DFT results

Task: estimate the RPBE result for Au diffusing along the Σ11 (113)[11̄0] STGB of fcc Ir (remark: the same calculation in r2SCAN missed its lab check).
Answer: segregation energy from its most stable site in bulk Ir (negative if bound) -0.42 eV